Relaxed structures from a DFT study of interstitial O near the interface of Al2O3 on Si(001)

They can include metastable forms and reference structures, such as a clean host or a free molecule. Learned potentials proposed many of the starting structures, and made any amorphous part.

A periodic cell (Al54H4O93Si104), relaxed in r2SCAN:
255
Lattice="10.8885 0 0 0 10.8885 0 0.0498 0.3116 31.9149" pbc="T T T"
O 0.996 3.69 0.122
O 3.919 7.061 0.06
O 9.71 1.771 0.206
Si 4.975 5.859 0.429
Si 5.905 10.315 0.461
Si 8.227 2.568 0.596
Si 0.034 5.106 0.621
Si 7.638 8.662 0.635
Si 2.914 8.186 0.709
Si 10.616 0.441 0.786
Si 2.388 2.935 0.881
Si 6.727 1.256 1.81
Si 1.298 6.813 1.789
Si 6.665 6.886 1.825
Si 3.966 4.287 1.918
Si 9.4 9.615 1.856
Si 9.361 4.108 2.013
Si 4.201 9.596 2
Si 1.282 1.416 2.221
Si 5.376 2.766 3.121
Si 10.824 8.206 3.146
Si 8.04 5.566 3.235
Si 8.107 0.075 3.32
Si 2.621 5.579 3.326
Si 2.769 10.911 3.335
Si 10.749 2.82 3.445
Si 5.439 8.198 3.373
Si 4.069 1.473 4.629
Si 6.711 4.136 4.559
Si 9.455 6.909 4.588
Si 1.312 9.542 4.582
Si 9.429 1.414 4.729
Si 1.293 4.2 4.694
Si 4.015 6.887 4.686
Si 6.793 9.581 4.697
Si 5.419 0.1 6.003
Si 2.684 2.812 5.995
Si 8.068 2.823 6.001
Si 5.388 5.493 5.974
Si 10.817 5.571 6.002
Si 2.658 8.245 6.014
Si 8.157 8.243 6.031
Si 10.864 10.929 5.974
Si 1.325 1.424 7.339
Si 9.466 4.18 7.342
Si 6.765 6.86 7.342
Si 4.033 9.619 7.345
Si 6.761 1.455 7.389
Si 4.044 4.163 7.356
Si 1.313 6.898 7.383
Si 9.523 9.607 7.372
Si 8.165 0.094 8.715
Si 5.402 2.829 8.723
Si 10.841 2.801 8.687
Si 2.7 5.53 8.711
Si 8.135 5.534 8.722
Si 5.411 8.25 8.692
Si 10.872 8.273 8.739
Si 2.684 10.968 8.716
Si 4.052 1.45 10.046
Si 1.326 4.165 10.041
Si 6.798 9.609 10.049
Si 9.51 1.45 10.104
Si 6.786 4.174 10.084
Si 4.071 6.887 10.08
Si 9.5 6.92 10.064
Si 1.335 9.62 10.113
Si 5.463 0.126 11.374
Si 2.683 2.792 11.386
Si 10.876 5.563 11.383
Si 2.708 8.242 11.44
Si 8.156 8.271 11.443
Si 8.127 2.808 11.455
Si 5.482 5.568 11.451
Si 10.867 10.979 11.49
Si 4.1 4.129 12.682
Si 9.499 4.238 12.723
Si 4.134 9.637 12.688
Si 6.784 1.428 12.844
Si 1.366 1.466 12.818
Si 1.329 6.882 12.802
Si 6.858 6.925 12.863
Si 9.475 9.623 12.86
Si 2.781 5.469 14.017
Si 5.396 2.822 14.146
Si 10.828 2.898 14.06
Si 5.495 8.388 14.114
Si 2.81 10.94 14.079
Si 8.24 5.538 14.227
Si 10.838 8.235 14.193
Si 8.119 10.983 14.282
Si 4.116 6.929 15.251
Si 1.418 4.14 15.391
Si 1.394 9.638 15.407
Si 4.071 1.433 15.55
Si 9.502 1.598 15.499
Si 6.776 4.167 15.493
Si 9.568 6.889 15.71
Si 6.742 9.639 15.738
Si 0.426 0.558 16.497
Si 2.15 2.234 16.607
Si 5.649 5.86 16.638
Si 2.663 8.099 16.626
Si 0.504 5.763 16.787
Si 7.968 2.729 16.943
Si 5.592 0.429 17.08
Si 7.949 8.049 17.056
O 1.565 6.979 17.211
O 6.812 6.853 17.316
O 7 1.373 17.453
H 4.805 5.303 17.706
O 3.638 8.709 17.749
H 0.082 0.251 17.906
O 0.437 4.999 18.233
O 2.303 2.362 18.257
O 8.355 3.438 18.314
O 8.543 8.711 18.407
O 5.203 0.414 18.707
Al 7.128 0.906 19.313
Al 1.215 3.658 19.261
O 1.726 10.129 19.342
O 2.651 4.76 19.445
Al 3.828 8.371 19.436
O 8.894 0.637 19.53
Al 1.824 0.95 19.452
O 5.534 7.741 19.573
O 5.564 4.825 19.701
Al 1.3 6.105 19.678
O 0.496 2.091 19.759
O 8.059 5.739 19.761
Al 8.734 9.691 19.904
Al 7.774 3.876 19.988
Al 6.387 6.279 19.963
O 10.806 7.257 20.033
O 2.357 7.541 19.956
O 6.72 2.363 20.137
O 6.979 10.24 20.24
Al 0.995 8.831 20.322
Al 4.517 0.292 20.426
Al 4.043 4.558 20.472
O 3.071 1.245 20.646
Al 9.938 1.602 20.603
O 0.545 4.715 20.62
Al 9.198 6.797 20.626
O 4.366 9.485 20.718
O 10.305 9.714 20.745
O 9.127 3.121 20.996
Al 6.108 8.809 20.966
O 8.166 8.244 21.073
O 4.439 3.212 21.498
O 6.239 6.709 21.737
Al 6.079 2.599 21.793
O 5.338 0.869 21.905
O 7.113 4.146 21.903
O 3.538 5.619 21.889
O 10.669 0.987 22.113
Al 10.583 4.738 22.111
O 9.172 5.83 22.135
O 1.481 9.159 22.082
Al 3.337 2.068 22.343
Al 10.8 10.045 22.492
O 2.008 3.326 22.638
Al 4.816 6.45 22.748
O 6.315 9.262 22.736
Al 8.508 3.207 22.812
O 7.36 1.863 22.949
Al 8.227 8.572 22.901
Al 7.378 5.632 23.018
O 0.816 5.841 22.999
Al 6.71 11.084 23.023
Al 2.341 4.995 23.067
O 10.018 8.369 23.113
O 2.276 0.942 23.225
Al 0.733 2.11 23.239
O 10.285 3.368 23.182
O 4.114 7.938 23.255
O 8.415 10.363 23.304
Al 2.52 8.676 23.379
O 5.715 5.418 23.845
O 7.72 7.215 23.935
O 4.606 2.637 23.966
Al 10.911 7.111 23.973
O 8.152 4.384 24.195
Al 5.012 9.217 24.255
O 0.125 10.512 24.278
O 5.661 10.91 24.509
O 3.208 5.203 24.586
O 1.508 7.854 24.589
O 3.228 9.775 24.592
Al 4.735 4.249 24.657
Al 9.332 10.471 24.832
Al 1.899 0.266 24.873
O 0.847 2.006 25.013
Al 4.719 1.343 25.167
O 10.312 6.172 25.347
Al 8.912 5.091 25.574
O 5.758 8.308 25.613
Al 7.475 7.729 25.655
O 8.703 9.041 25.662
O 3.097 1.349 25.85
O 8.601 0.596 26.13
Al 2.011 8.378 26.228
Al 1.776 2.616 26.326
O 4.611 4.272 26.42
O 7.762 6.115 26.409
O 5.79 1.945 26.492
Al 3.299 5.527 26.527
O 1.504 10.107 26.459
O 1.689 4.59 26.639
O 3.469 7.33 26.637
O 9.846 4.298 26.875
Al 0.24 5.731 26.959
Al 7.345 1.371 27.067
O 0.807 7.495 27.235
Al 5.117 8.036 27.329
Al 8.307 9.814 27.299
O 0.321 1.827 27.528
O 7.398 8.323 27.601
Al 4.762 2.875 27.657
Al 0.562 10.93 27.678
O 2.883 2.84 27.793
O 10.016 9.878 27.948
Al 9.851 2.916 27.954
O 8.104 2.562 28.115
Al 7.67 6.624 28.144
O 7.061 10.899 28.141
O 5.791 6.611 28.261
O 4.681 9.393 28.27
Al 10.649 8.225 28.503
O 3.384 5.314 28.571
O 9.468 6.945 28.582
Al 1.991 4.27 28.681
O 0.541 5.266 28.737
O 4.505 1.336 28.833
O 5.698 3.776 28.878
Al 5.474 10.697 29.045
O 1.783 11.029 29.016
Al 2.784 1.579 29.065
O 8.045 5.177 29.217
Al 5.007 5.406 29.24
Al 7.371 3.587 29.447
Al 9.832 5.416 29.579
O 10.025 3.387 29.674
O 1.787 2.851 29.883
O 0.424 8.738 29.973
Al 1.297 10.09 30.455
Al 0.26 2.649 30.809
O 5.664 10.751 30.798
O 5.386 5.522 30.928
O 7.564 3.157 31.109
O 0.495 0.705 31.177
O 10.213 5.857 31.211
H 8.105 8.588 31.169
O 2.483 9.615 31.575
H 3.19 2.496 31.755

A periodic cell (Al108H8O187Si208), relaxed in HSE06:
511
Lattice="10.8885 10.8885 0 -10.8885 10.8885 0 0.0498 0.3116 31.9149" pbc="T T T"
Si 9.804 10.648 0.049
O 1.351 4.034 0.149
O -6.835 7.154 0.125
Si 7.341 8.722 0.117
O 1.461 15.157 0.072
O 4.014 7.049 0.157
Si 5.068 5.853 0.548
Si -5.788 5.953 0.518
Si -4.874 10.432 0.515
Si 5.799 10.461 0.466
Si 8.267 13.353 0.482
Si 0.24 16.201 0.533
Si 0.189 5.164 0.568
Si -2.507 13.479 0.553
Si 2.978 8.181 0.739
Si -7.851 8.297 0.72
Si -3.145 8.773 0.667
Si -0.185 11.347 0.69
Si 2.564 14.094 0.719
Si 2.374 2.918 0.833
Si 1.345 6.869 1.816
Si -4.078 6.969 1.842
Si 6.846 7.013 1.756
Si 1.408 17.875 1.81
Si -1.365 4.024 1.877
Si -1.379 9.705 1.896
Si -3.994 12.23 1.851
Si 6.835 12.163 1.851
Si -1.312 15.074 1.879
Si 4.021 4.215 1.97
Si -6.575 9.697 2.025
Si 4.216 9.65 2.013
Si 1.425 12.461 1.978
Si 4.124 15.249 1.98
Si 10.38 10.454 2.228
Si 1.231 1.334 2.268
Si -2.684 5.544 3.143
Si -2.642 16.554 3.135
Si 0.041 8.29 3.172
Si -5.341 13.739 3.165
Si 5.524 13.723 3.158
Si 0.192 19.303 3.224
Si 2.734 5.639 3.315
Si 5.605 8.308 3.317
Si 2.814 11.053 3.261
Si 8.348 11.112 3.333
Si 0.012 13.771 3.337
Si 2.731 16.567 3.318
Si -5.332 8.272 3.378
Si -7.967 11.047 3.374
Si -2.659 11.034 3.362
Si -0.013 2.895 3.462
Si -1.326 6.932 4.548
Si -3.994 15.158 4.518
Si -1.281 17.936 4.527
Si -4.026 4.21 4.559
Si 4.163 6.981 4.627
Si 1.413 9.664 4.557
Si 6.986 9.672 4.639
Si 4.163 12.431 4.6
Si 1.403 15.157 4.645
Si 1.413 4.287 4.697
Si -6.759 6.969 4.694
Si -3.987 9.648 4.711
Si -9.34 9.662 4.695
Si -1.307 12.406 4.693
Si -6.653 12.46 4.665
Si -1.342 1.575 4.815
Si 5.524 5.587 5.938
Si 5.554 11.062 5.945
Si 2.804 2.895 5.996
Si -5.377 5.564 5.961
Si 0.041 5.646 6.003
Si -2.623 8.276 6.007
Si 2.789 8.343 5.958
Si -10.782 11.033 6
Si 0.083 11.018 5.97
Si -5.341 11.059 6.031
Si -2.672 13.819 5.972
Si 2.787 13.776 5.97
Si 0.053 16.554 5.953
Si -2.604 19.203 6.01
Si -2.713 2.947 6.071
Si -8.054 8.32 6.09
Si 4.169 4.257 7.329
Si -4.017 6.929 7.343
Si 6.881 6.945 7.321
Si 1.434 6.996 7.343
Si -1.264 9.669 7.338
Si 4.164 9.7 7.306
Si 1.435 12.395 7.326
Si 4.15 15.121 7.333
Si -1.296 15.173 7.321
Si 1.447 1.52 7.357
Si -1.302 4.287 7.382
Si -6.707 9.706 7.401
Si -3.991 12.439 7.367
Si 6.85 12.418 7.382
Si 1.426 17.854 7.377
Si -1.25 20.573 7.359
Si 0.064 2.884 8.704
Si -2.655 5.622 8.744
Si 2.809 5.615 8.684
Si -5.351 8.315 8.72
Si 0.089 8.349 8.716
Si 5.517 8.326 8.674
Si -8.099 11.048 8.733
Si 2.798 11.041 8.689
Si -2.614 11.05 8.695
Si 8.261 11.051 8.7
Si -5.379 13.795 8.703
Si 0.061 13.773 8.673
Si 5.485 13.782 8.72
Si -2.649 16.502 8.708
Si 2.804 16.478 8.704
Si 0.083 19.227 8.73
Si 1.439 4.252 10.035
Si 6.895 9.679 10.038
Si -6.733 12.423 10.046
Si 4.136 12.406 10.047
Si 1.428 15.12 10.039
Si -1.29 1.523 10.092
Si -4.018 4.242 10.072
Si -6.722 6.951 10.075
Si -1.287 7.01 10.064
Si 4.169 6.964 10.06
Si -9.463 9.691 10.104
Si -3.975 9.686 10.053
Si 1.435 9.698 10.084
Si -1.28 12.414 10.081
Si -4.007 15.139 10.063
Si -1.297 17.883 10.058
Si -2.686 2.873 11.442
Si 2.775 2.868 11.394
Si -5.327 5.621 11.449
Si 0.077 5.631 11.371
Si -8.097 8.306 11.426
Si 2.793 8.312 11.417
Si 8.235 8.333 11.444
Si -5.334 11.081 11.367
Si 5.548 11.075 11.365
Si 2.764 13.741 11.4
Si -2.682 13.762 11.433
Si -5.324 16.518 11.436
Si 0.071 16.511 11.37
Si 0.056 0.155 11.479
Si -2.637 8.343 11.457
Si 0.068 11.049 11.471
Si -1.32 4.307 12.7
Si -6.675 9.701 12.67
Si 4.211 9.699 12.673
Si -6.697 15.087 12.693
Si 4.185 15.077 12.695
Si -1.323 15.191 12.703
Si 1.43 1.535 12.812
Si 1.413 6.951 12.779
Si 9.545 9.698 12.849
Si -4.029 12.391 12.832
Si 1.427 12.418 12.824
Si 6.853 12.386 12.832
Si 1.407 17.833 12.78
Si -3.956 6.978 12.854
Si -1.329 9.707 12.854
Si -3.962 17.865 12.854
Si 2.849 5.534 14.008
Si 2.846 16.418 14.008
Si -0.027 2.956 14.056
Si -5.337 8.433 14.101
Si 5.548 8.431 14.104
Si -8.003 11.004 14.057
Si 2.886 11.001 14.064
Si -0.03 13.842 14.061
Si -2.583 5.582 14.223
Si 0.019 8.29 14.163
Si -5.412 13.77 14.166
Si 5.474 13.766 14.168
Si -2.587 16.469 14.222
Si 0.011 19.176 14.159
Si 8.171 11.05 14.271
Si -2.712 11.054 14.273
Si -6.712 6.978 15.258
Si 4.177 6.977 15.264
Si 1.464 4.203 15.356
Si -9.421 9.678 15.351
Si 1.471 9.677 15.361
Si 1.462 15.09 15.357
Si -1.373 1.668 15.514
Si -4.025 4.207 15.525
Si -1.373 12.558 15.523
Si -4.026 15.096 15.53
Si -6.767 12.381 15.55
Si 4.12 12.381 15.554
Si -1.265 6.956 15.675
Si -4.097 9.7 15.705
Si 6.788 9.7 15.707
Si -1.27 17.843 15.673
Si -10.401 11.501 16.386
Si 0.487 11.5 16.391
Si -5.166 5.913 16.637
Si 5.721 5.912 16.644
Si 2.694 8.139 16.617
Si -8.715 13.185 16.558
Si 2.171 13.185 16.561
Si 2.692 19.029 16.61
Si 0.534 16.703 16.749
Si 0.538 5.813 16.754
Si -2.893 8.116 17.017
Si -2.918 13.622 17.047
Si 7.974 13.622 17.041
Si -2.895 19.005 17.016
O 1.589 7.024 17.145
Si -5.277 11.333 17.082
Si 5.611 11.335 17.083
O 1.586 17.914 17.136
O -4.016 6.927 17.271
O -4.018 17.817 17.275
O -3.908 12.28 17.503
O 6.981 12.282 17.501
H 0.176 0.321 17.814
H 4.95 5.352 17.769
O -7.293 8.72 17.8
O 3.6 8.718 17.806
H 0.177 11.207 17.82
H 4.949 16.241 17.761
O 2.181 2.364 18.219
O 0.447 5.051 18.202
O 2.176 13.254 18.222
O 0.442 15.944 18.197
O -2.354 8.763 18.387
O 8.536 8.765 18.384
O -2.586 3.349 18.471
O -2.594 14.236 18.478
O -5.682 11.271 18.716
O 5.207 11.278 18.716
Al 1.062 3.629 19.245
Al 1.051 14.519 19.243
O -9.409 10.036 19.285
O 1.481 10.034 19.29
Al -9.278 11.744 19.275
Al 1.604 11.743 19.276
Al -3.859 11.777 19.403
Al 7.03 11.781 19.401
Al -7.162 8.263 19.455
Al 3.728 8.263 19.461
O 2.496 4.668 19.612
O -5.463 7.604 19.618
O 5.424 7.601 19.631
O -2.104 11.494 19.604
O 8.786 11.498 19.6
O 2.484 15.557 19.611
O 0.346 2.053 19.68
O 0.339 12.941 19.678
Al 1.157 6.046 19.757
O -5.484 15.586 19.832
O 5.396 15.592 19.821
Al 1.149 16.936 19.752
O -2.973 5.607 19.861
Al -2.242 9.632 19.93
Al 8.646 9.634 19.925
O -2.975 16.494 19.868
O 2.241 7.475 20.002
O 2.238 18.365 19.994
Al -3.24 3.771 20.142
Al -4.635 6.145 20.052
O -0.2 7.202 20.098
Al -3.253 14.659 20.148
Al -4.635 17.032 20.067
O -0.205 18.094 20.098
O -3.979 10.162 20.302
O 6.911 10.165 20.297
O -4.307 13.182 20.311
O 6.586 13.19 20.303
Al 0.851 8.78 20.358
Al -6.442 11.103 20.399
Al 4.442 11.109 20.396
Al 0.848 19.671 20.353
O -7.988 11.944 20.489
O 2.896 11.946 20.489
Al -1.052 1.595 20.625
Al 3.9 4.422 20.59
O 0.268 4.674 20.568
Al -1.056 12.484 20.628
Al 3.895 15.313 20.578
O 0.25 15.566 20.558
Al -1.77 6.626 20.704
O -6.602 9.409 20.681
O 4.287 9.416 20.679
Al -1.772 17.513 20.708
O -0.725 9.617 20.813
O -0.729 20.51 20.81
Al -4.865 8.721 20.96
Al 6.021 8.732 20.957
O -2.814 8.101 21.081
O -2.822 18.989 21.08
O -1.815 3.125 21.159
O -1.821 14.011 21.163
O -6.755 13.914 21.637
O 4.132 13.917 21.625
O -4.771 6.596 21.797
O 6.115 6.585 21.812
O -5.655 11.614 21.911
O 5.237 11.619 21.903
O -0.277 0.921 22.04
O 3.411 5.488 22.02
O -0.276 11.808 22.039
Al -8.08 12.785 22.049
Al 2.804 12.793 22.045
O 6.934 14.936 22.047
O 3.41 16.382 22.005
Al -0.45 4.429 22.142
O 1.371 9.197 22.119
Al -5.035 13.379 22.063
Al 5.854 13.384 22.053
O -3.958 14.932 22.055
Al -0.456 15.312 22.136
O 1.368 20.09 22.108
O -1.802 5.684 22.23
O -1.806 16.573 22.236
O 1.527 3.108 22.374
O 1.518 14.002 22.355
Al -0.25 10.024 22.52
Al -0.253 20.914 22.518
O -4.674 9.132 22.727
O 6.207 9.134 22.724
Al 4.657 6.456 22.769
Al 4.659 17.346 22.753
Al -2.685 8.434 22.885
Al 8.193 8.433 22.885
Al -4.224 10.924 22.905
Al 6.662 10.927 22.905
O -3.525 12.549 22.908
O 7.367 12.551 22.9
Al -2.562 3.113 22.962
Al 2.174 4.632 22.98
Al -2.565 13.999 22.968
Al 2.169 15.525 22.96
O 0.717 16.484 23.035
Al -3.666 5.567 23.094
O 0.722 5.596 23.053
Al -3.671 16.453 23.101
O -6.904 7.958 23.249
O -0.897 8.293 23.185
O -2.543 10.207 23.25
O -0.905 19.185 23.177
O 3.979 7.957 23.262
O 8.333 10.202 23.264
O -8.719 11.767 23.318
O 2.172 11.781 23.323
O -0.817 3.16 23.436
Al -8.464 8.754 23.395
Al 2.422 8.758 23.414
O -0.82 14.047 23.436
Al 0.425 1.796 23.503
Al 0.425 12.684 23.502
Al 0.015 6.979 23.946
Al 0.004 17.864 23.928
O -3.238 7.141 23.957
O -5.596 13.609 23.973
O 5.291 13.61 23.954
O -5.407 16.445 24.005
O 5.484 16.446 23.987
O -3.244 18.031 23.962
O -0.145 10.813 24.242
O -0.158 21.702 24.241
O -2.931 4.343 24.299
Al -5.912 9.169 24.269
Al 4.974 9.173 24.274
O -2.94 15.225 24.305
O 2.986 4.122 24.437
O 2.984 15.004 24.408
O -5.164 10.817 24.489
O 5.722 10.821 24.487
O 1.462 18.709 24.549
O 1.464 7.829 24.58
O -7.694 9.742 24.708
O 3.198 9.757 24.71
Al -6.142 15.077 24.713
Al 4.741 15.079 24.688
Al -1.759 10.47 24.834
Al 9.124 10.456 24.844
Al -8.742 11.319 25.072
Al 2.146 11.327 25.08
Al -5.809 12.3 25.09
Al 5.075 12.307 25.077
O 1.049 2.04 25.283
O 1.042 12.933 25.282
O -0.643 17.018 25.331
O -0.624 6.136 25.355
Al -2.018 5.059 25.582
Al -3.494 7.674 25.646
O -5.183 8.288 25.643
O 5.7 8.289 25.648
Al -2.029 15.942 25.587
Al 7.389 7.672 25.652
O -2.336 9.034 25.692
O 8.56 9.021 25.713
O -7.44 12.443 25.689
O 3.448 12.463 25.689
Al 2.327 3.133 25.849
Al 2.313 14.042 25.833
Al 1.992 8.418 26.207
O 8.531 11.449 26.208
O -2.347 11.471 26.191
Al 1.99 19.311 26.171
O -3.16 6.095 26.437
O -9.46 10.203 26.416
O 1.442 10.209 26.441
O -3.17 16.98 26.447
O 5.881 12.904 26.545
O -6.404 15.207 26.491
O 4.475 15.223 26.462
O 1.842 15.795 26.524
O 1.845 4.872 26.582
O -5.014 12.882 26.572
O 3.462 18.323 26.747
O -1.035 4.215 26.808
O 3.461 7.415 26.766
O -1.027 15.098 26.8
Al 0.274 5.719 26.919
Al 0.274 16.612 26.881
Al 3.378 16.588 27.038
Al 3.388 5.68 27.074
O 0.778 18.385 27.129
O 0.794 7.494 27.19
Al -3.533 12.244 27.192
Al 7.338 12.238 27.19
Al -5.704 8.104 27.414
Al 5.185 8.101 27.426
Al -2.661 9.748 27.35
Al 8.223 9.744 27.37
Al 4.713 13.753 27.643
O -3.631 8.278 27.665
O 7.234 8.278 27.672
Al -10.483 10.847 27.722
O -8.143 13.742 27.733
Al -6.158 13.731 27.688
O 2.702 13.786 27.709
Al 0.412 10.845 27.751
O -0.953 9.712 27.94
Al -1.235 2.976 27.992
Al -1.211 13.863 27.995
O -0.947 20.594 27.97
O -5.23 6.537 28.245
Al -3.268 6.579 28.162
O -3.829 10.873 28.229
O 7.03 10.876 28.239
O -2.92 13.523 28.183
O 7.947 13.519 28.181
Al -3.278 17.47 28.173
O -0.281 1.513 28.274
O 5.645 6.527 28.268
O -0.265 12.402 28.336
O -6.188 9.408 28.398
O 4.677 9.411 28.393
Al -0.257 8.123 28.479
O -1.465 17.777 28.542
Al -0.236 18.992 28.45
O -1.452 6.872 28.555
O 0.499 5.182 28.68
O 4.4 12.247 28.7
O 0.503 16.109 28.652
Al 1.892 4.146 28.834
O 3.308 5.236 28.848
O -6.45 12.222 28.792
Al 1.897 15.085 28.838
O 3.305 16.17 28.816
O -9.085 10.918 28.907
O 1.797 10.942 28.943
Al -8.18 12.399 28.947
Al 2.683 12.442 28.923
O 5.578 14.669 28.929
O -5.277 14.647 28.956
Al -5.421 10.735 29.141
Al 5.407 10.772 29.11
O -2.925 5.203 29.27
O -2.926 16.104 29.292
Al 4.995 5.375 29.415
Al 4.985 16.293 29.394
Al -3.594 14.517 29.536
Al 7.253 14.523 29.514
Al -1.079 5.377 29.627
Al -1.073 16.299 29.614
O -0.999 3.469 29.694
O -0.978 14.399 29.68
O 0.682 19.358 29.806
O 1.614 2.636 29.872
O 0.545 8.605 29.871
O 1.651 13.597 29.883
Al -0.076 1.992 30.127
Al -0.025 12.967 30.178
Al -9.474 9.876 30.315
Al 1.399 9.941 30.386
H 6.963 8.369 30.766
O -10.717 11.133 30.828
O 5.505 11.09 30.829
O -5.168 10.904 30.859
O 0.414 11.335 31.048
O -5.404 16.405 31.04
O 5.482 16.482 31.012
O -0.575 5.931 31.186
H -2.67 8.712 31.201
O -3.34 14.055 31.162
O 7.418 14.123 31.164
O -0.589 16.894 31.167
O 2.579 9.55 31.528
O -8.306 9.656 31.518
O 8.789 9.826 31.537
H 3.406 13.77 31.547
O 9.462 12.586 31.659
H -7.687 13.406 31.697
O -1.088 12.889 31.891
